SevenNet-l3i5 (machine-learned potential) run on Sr2PdIn2Sn4 [I4/mmm] finished: formation energy = -0.4 eV/atom
GGA-PBEsol run on orthorhombic Au3Ag [Cmmm, orthorhombic] finished: lattice constant a = 4.053 Å, lattice constant b = 4.032 Å, lattice constant c = 8.267 Å, density = 17.18 g/cm³, mean distance to the nearest neighbour = 2.859 Å, mean distance from Ag to its 12 nearest neighbours = 2.872 Å
HSEsol run on tetragonal Au3Ag12Cu [P4/mmm, tetragonal] (remark: doubtful) finished: density of states within about 0.4 eV of the Fermi level = 0.249 states/eV per atom
GFN1-xTB (tight binding) run on TaW4S8Se2 [P1], As substituting for Se (site 2 of 2), 1 in 4 (remark: doubtful: the average over energy may be far from the value at the Fermi level itself, and can even change the other way) finished: density of states within about 0.4 eV of the Fermi level = 0.365 states/eV per atom
HSE06 hybrid DFT run on beta1-trinickel silicide, Bi-for-Ni substitution (BiNi), site fraction 1/24 finished: density of states within about 0.4 eV of the Fermi level = 0.375 states/eV per atom
SevenNet-l3i5+D3(BJ) (machine-learned potential) run on orthorhombic ordered W0.75Mo0.25Se1.5Te0.5 [Pmm2, orthorhombic], I-for-Te substitution (ITe), site fraction 1/4 finished: substitution energy = 0.0 eV
HSE06 hybrid DFT run on tetragonal ordered CaPbTe0.5S1.5 [I4/mmm, tetragonal] finished: volume = 27 Å³/atom
r2SCAN meta-GGA run on monoclinic PtSeTe(010) surface [P21/m, monoclinic], 3.9 Å slab (remark: doubtful: it includes the strain energy of another functional's geometry) finished: surface energy = 0.6 J/m2
r2SCAN+D3(BJ)-ATM run on YScCu [I4mm], (110) surface, 9.4 Å film finished: density of states within about 0.2 eV of the Fermi level = 1.103 states/eV per atom
HSE06 hybrid DFT run on hexagonal CrRh5 [P-62m, hexagonal] finished: calculated band gap = 0.0 eV
HSE12 run on tetragonal In2AlN3(100) surface [I-4m2, tetragonal], 8.4 Å slab finished: electron affinity = 4.1 eV
optB88-vdW run on tetragonal La3Zn2 [I4/mmm, tetragonal] finished: density of states within about 0.4 eV of the Fermi level = 0.937 states/eV per atom
WC run on rhombohedral silver chloride(11-20) surface [R3m, rhombohedral], 8.4 Å slab finished: ionization potential = 6.6 eV [experimental value: AgCl (Fm-3m): ionisation energy 7.55 eV (UPS)]
SevenNet-l3i5 (machine-learned potential) run on Ca2RhF8 [C2/m], (001) surface, 4.2 Å film finished: surface energy = 0.3 J/m2
HSE06 hybrid DFT run on monoclinic Cu2In2Sb(010) surface [C2/m, monoclinic], 11.5 Å slab finished: work function = 4.4 eV
r2SCAN meta-GGA run on monoclinic Fe4PdPtNi10 [P2/m, monoclinic] finished: magnetic moment = 1.3 μB/atom
HSE06 hybrid DFT run on Nb4VRu [P4/mmm], (101) surface, 9.0 Å film finished: density of states within about 0.2 eV of the Fermi level = 0.655 states/eV per atom
GGA-PBEsol run on tetragonal Mn2CuGe [P4/mmm, tetragonal] finished: density of states within about 0.4 eV of the Fermi level = 0.634 states/eV per atom, spin polarisation near the Fermi level = -8.73 %, largest spin moment on one atom = 2.509 μB
HSE06 hybrid DFT run on CdZn6Te7 [R3m], neutral Zn vacancy (site 1 of 6), 42-atom cell, from the pure elements (remark: doubtful: it includes the strain energy of another functional's geometry) finished: formation energy = 3.0 eV
TM run on In3GaAl2P6 [Pm], neutral P vacancy (site 2 of 6), 24-atom cell, from the pure elements (remark: doubtful: it includes the strain energy of another functional's geometry) finished: formation energy = 2.8 eV
r2SCAN+D3(BJ)-ATM run on Cd5ZnS5Te [Cm] finished: calculated widest gap near the Fermi level = 0.978 eV, calculated gap between filled and empty levels = 0.978 eV
HSE06 hybrid DFT run on HfN [P63/mmc], (11-20) surface, 4.7 Å film finished: calculated band gap = 0.0 eV [experimental value: bulk HfN (Fm-3m): band gap 0 eV (a metal, no gap)]
EAM (force field) run on trigonal NiCuAl3 [P3m1, trigonal] finished: elastic constant C44 = 18.32 GPa, Poisson's ratio (Hill average) = 0.441
GGA-PBEsol run on tetragonal CaRuBN [P4/nmm, tetragonal], Ir-for-Ru substitution (IrRu), 25% Ir doping finished: density of states within about 0.4 eV of the Fermi level = 0.463 states/eV per atom
r2SCAN meta-GGA run on hexagonal Ba5Ca(10-10) surface [P-62m, hexagonal], 19.1 Å slab (remark: doubtful: the cells may differ in a second way, such as a distortion that only some of them made, so their differences needn't come from the stated change) finished: mean distance to the nearest neighbour = 4.312 Å, distance between the film's outermost nuclei = 18.41 Å, shortest distance between two atoms = 4.256 Å
SevenNet-0 (machine-learned potential) run on tetragonal Nb5Ir4Pd(110) surface [P4/mmm, tetragonal], 8.0 Å slab finished: surface energy = 1.8 J/m2
r2SCAN meta-GGA run on monoclinic Mn2FePtNi8 [Cm, monoclinic] finished: formation energy = -0.2 eV/atom
LDA+SOC run on cubic Cs2MoBr6 [Fm-3m, cubic], S-for-Br substitution (SBr), site fraction 1/24 finished: density of states within about 0.4 eV of the Fermi level = 0.388 states/eV per atom, net spin moment of the cell = 6.97 μB, largest spin moment on one atom = 1.652 μB, largest orbital moment on one atom, in size = 0.223 μB
GGA-PBEsol run on orthorhombic Sr2CdPAs(110) surface [Cmc21, orthorhombic], 12.6 Å slab finished: ionization potential = 2.8 eV
HSE06 hybrid DFT run on monoclinic ordered In0.75Ga0.25P0.25Sb0.75(010) surface [Cm, monoclinic], 11.1 Å slab finished: ionization potential = 5.0 eV
r2SCAN+D3(BJ) run on orthorhombic Mo3ReS6Te2 [Pmm2, orthorhombic], neutral vacancy on the S sublattice (VS) (site 3 of 3), relative to the pure elements, supercell of 24 atoms finished: formation energy = 3.5 eV
GGA-PBEsol run on L21 ZrCo2Al(110) surface, 8.5 Å slab finished: work function = 4.1 eV